DFT (PBE) predicts that CuAu-I ordered InGaAs₂ (P4̄m2) (remark: without LO-TO splitting) has a highest-frequency Γ mode without LO–TO splitting of 224 cm-1. optB88-vdW predicts that Cd₂SeTe (P4̄m2) (remark: without LO-TO splitting) has a highest-frequency Γ mode without LO–TO splitting of 159 cm-1. GFN1-xTB (tight binding) gives In₂PAs (P4̄m2) (remark: without LO-TO splitting) a highest-frequency Γ mode without LO–TO splitting of 327 cm-1. SevenNet-0 (machine-learned potential) gives BaCo₂ZrO₆ (P4/mmm) (remark: without LO-TO splitting) a highest-frequency Γ mode without LO–TO splitting of 640 cm-1.